Computed values

When tetragonal PdS is calculated with r2SCAN meta-GGA, the total magnetic moment per atom is 0.00 μB/atom. We ran r2SCAN meta-GGA on CoRh2 (space group Immm) and found that its total magnetic moment per atom is 1.28 μB/atom.